1. gaseous [GaF3]2, name: gallium trifluoride dimer: binary-encounter-Bethe (BEB) theory on G0W0 levels//ωB97X-D3(BJ) (remark: not checked against measurements) total ionisation cross section σ<sub>ion</sub> for 500 eV electrons 7.91 Å², total ionisation cross section σ<sub>ion</sub> for 1000 eV electrons 5.23 Å²